Fr4K2ICl5 in P-3m1, at 2 GPa / SCAN+rVV10 / m<sub>e</sub>* 0.41 m_0
Ba<sub>2</sub>BiCa<sub>2</sub>PS in I4mm / DFT (r2SCAN) / m<sub>e</sub>* 0.26 m_0